{"formula": "KPd2Te3", "sg": "R-3m", "xc": "HSE06", "calculated band gap [eV]": 0.42}
{"formula": "chromium thiochloride (CrSCl)", "sg": "I4_1md", "xc": "HSE06", "calculated band gap [eV]": 2.75}
{"formula": "PbTe2F10", "sg": "P-4m2", "xc": "HSE06", "calculated band gap [eV]": 6.35}
{"formula": "half-Heusler TiPdSb", "xc": "PBE", "calculated band gap [eV]": 0.00}
{"formula": "Si6ICl2", "sg": "C2/m", "xc": "HSE06", "calculated band gap [eV]": 1.66}
{"formula": "PMW (Pb2MgWO6)", "sg": "R-3", "xc": "r²SCAN", "calculated band gap [eV]": 2.62}
{"formula": "CuHgSBr", "sg": "Pmn21", "xc": "HSE06", "calculated band gap [eV]": 0.33}
{"formula": "AgI2Cl", "sg": "Cmc21", "xc": "HSE06", "calculated band gap [eV]": 1.66}
{"formula": "NaBaBO3", "sg": "C2/m", "xc": "r2SCAN+rVV10", "calculated band gap [eV]": 4.49}
{"formula": "Cd3SnSe5", "sg": "P1", "case": "start: r²SCAN", "xc": "GW (G₀W₀@r2SCAN)", "calculated band gap [eV]": 1.77}
{"formula": "TlNbOF4", "sg": "P2_1/c", "xc": "HSE06", "calculated band gap [eV]": 4.97}
{"formula": "TlBa2BiS4", "sg": "C2/m", "xc": "HSE06", "calculated band gap [eV]": 1.96}
{"formula": "ferroelectric LiTaO3", "sg": "R3c", "xc": "HSE06", "calculated band gap [eV]": 5.43, "measured": "band gap = 4.7 eV"}
{"formula": "lanthanum polyphosphate (LaP3O9)", "sg": "C2/c", "xc": "r²SCAN", "calculated band gap [eV]": 5.70}
{"formula": "CaRhIn4", "sg": "Pmma", "xc": "r²SCAN", "calculated band gap [eV]": 0.00}
{"formula": "KSrCeNbO6", "sg": "F-43m", "xc": "HSE06", "calculated band gap [eV]": 4.06}
{"formula": "CaCl2F8", "sg": "P4/mcc", "xc": "HSE06", "calculated band gap [eV]": 5.29}
{"formula": "TaRh3H", "sg": "Pm-3m", "xc": "r²SCAN", "calculated band gap [eV]": 0.00}
{"formula": "Pd3Tl2Se2", "sg": "R-3m", "xc": "r2SCAN+rVV10", "calculated band gap [eV]": 0.00}
{"formula": "Li(H2S)(SH)", "sg": "C2/m", "xc": "HSE06", "calculated band gap [eV]": 5.05}
{"formula": "K2Pb2Ge2O7", "sg": "P-3", "xc": "HSE06", "calculated band gap [eV]": 4.23}
{"formula": "KBO2", "sg": "R-3m", "xc": "HSE06", "calculated band gap [eV]": 6.04}
{"formula": "NaCu3Se2", "sg": "C2/m", "xc": "HSE06", "calculated band gap [eV]": 0.70}
{"formula": "In2SiF6", "sg": "Fm-3m", "case": "start: r²SCAN", "xc": "GW (G₀W₀@r2SCAN)", "calculated band gap [eV]": 6.58}
{"formula": "ThFe2P2", "sg": "I4/mmm", "xc": "r²SCAN", "calculated band gap [eV]": 0.00}
{"formula": "calcium tantalum oxynitride (CaTaO2N)", "sg": "Pmc2_1", "xc": "DD-r2SCANH with spin-orbit coupling", "calculated band gap [eV]": 3.00, "measured": "CaTaO2N (perovskite, Pnma): band gap = 2.4 eV"}
{"formula": "NaReP2", "sg": "P6_3/mmc", "xc": "HSE06", "calculated band gap [eV]": 1.48}
{"formula": "Ca4AsCl5", "sg": "R-3m", "xc": "HSE06", "calculated band gap [eV]": 3.12}
{"formula": "K2SbAsSe4", "sg": "C2", "xc": "HSE06", "calculated band gap [eV]": 1.84}
{"formula": "marcasite-type iron diselenide", "sg": "Pnnm", "xc": "HSE06", "calculated band gap [eV]": 1.59, "measured": "band gap = 0.9 eV"}
{"formula": "LuIn4P5S20", "sg": "C2", "xc": "an optimally tuned hybrid with spin-orbit coupling", "calculated band gap [eV]": 3.98}
{"formula": "PbMgO(TeO3)", "sg": "Pnma", "xc": "r2SCAN+rVV10", "calculated band gap [eV]": 1.98}